{"compound": "V_Si plus added H close to the interface between HfO₂ and Si(001)", "system": "3.1 Å into the Si from interface 1, the upper (001) face of Si against HfO2", "method": "HISS", "remark": "one site in one model; a metastable level in HSE06; the same calculation in HSE06 missed its lab check", "transition level above valence band of Si (0/-1) [eV]": 1.09}
{"compound": "1H-WS₂ monolayer, free-standing, with two side-by-side S vacancies in the upper S plane and one Zr atom", "system": "where it lands from above, in a periodic sheet of 79 atoms", "method": "r²SCAN+rVV10", "highest filled level relative to the vacuum (on the atom's side) [eV]": -5.32, "lowest empty level relative to the vacuum (on the atom's side) [eV]": -4.22}
{"compound": "Pd atom occupying an Ni site in amorphous Ni₅₀Ta₅₀", "system": "mean over sites", "method": "DFT-r2SCAN", "remark": "a learned potential made the glass", "Bader charge of Pd [e]": -1.08, "Bader volume of Pd [Å³]": 17.1, "magnetic moment of Pd [μB]": 0, "distance from Pd to its nearest atom [Å]": 2.46}
{"compound": "AlHI adsorbed on Al-terminated D023-ZrAl3(110)", "method": "rev-vdW-DF2", "shortest bond from adsorbate Al to surface Al [Å]": 2.66, "shortest bond from adsorbate Al to surface Zr [Å]": 2.74, "shortest bond from adsorbate H to surface Al [Å]": 1.79, "Al-H bond length within the adsorbate [Å]": 1.77, "Al-I bond length within the adsorbate [Å]": 2.53}
{"compound": "the reaction Ni(CH2CHCH2)(Cp)* → Ni(Cp)* + CH2CHCH2* on Ni/Si-terminated NiSi(111) precovered with 5.2 Cl per nm²", "system": "1.16 nm² cell", "method": "rev-vdW-DF2", "remark": "this method missed its lab check on clean surfaces' barriers; the layer rearranges into a higher form than its reference, and a lower one may exist; the search may have missed a lower arrangement of the layer", "activation barrier from the adsorbed reactant [eV]": 0.91, "energy of the transition state relative to the gas-phase reactant [eV]": 0.23}
{"compound": "monoclinic HfO₂", "system": "Nb–Sr defect pair (Nb_{Hf}–Sr_{Hf}), charge 0, spin 1/2, about C1 symmetry, nucleus: Nb with 7 O at 1.83 to 2.27 Å, part of the defect, 3.87 Å from the atom with the most spin", "method": "PBEsol on HSE06 geometries", "remark": "not checked against measurements; this charge is never the stable one", "quadrupole coupling eQVzz/h of ⁹³Nb [MHz]": 85.1}
{"compound": "ZrHfO₄", "space_group": "Pc", "system": "Al–H defect pair (Al_{Zr}–Hᵢ), polar orthorhombic phase, Hf and Zr in alternate (001) planes, charge +1, spin 1/2, about C1 symmetry, nucleus: O with 2 Zr at 2.09 to 2.21 Å, 1 Hf at 2.19 Å and 1 O at 2.28 Å, 2.28 Å from the atom with the most spin", "method": "DFT-HSE06", "remark": "a lower, rearranged state exists", "isotropic ¹⁷O hyperfine coupling a [MHz]": -55.3, "axial ¹⁷O hyperfine coupling b (A∥ = a + 2b) [MHz]": -55.0, "quadrupole coupling eQVzz/h of ¹⁷O [MHz]": -4.49, "field-gradient asymmetry η": 0.17, "net spin on the atom (in its Voronoi cell) [electrons]": 0.335, "net s spin on the atom (in its PAW sphere) [electrons]": 0.009}
{"compound": "monoclinic Al₇BN₈", "space_group": "Cm", "system": "interstitial Ti atom (Tiᵢ), an ordered alloy", "method": "DD-RSH-CAM", "distance from the Ti atom to its nearest neighbour, N (charge +4) [Å]": 1.76, "distance from the Ti atom to its nearest neighbour, B (charge 0) [Å]": 1.91, "distance from the Ti atom to its nearest neighbour, B (charge -2) [Å]": 1.87}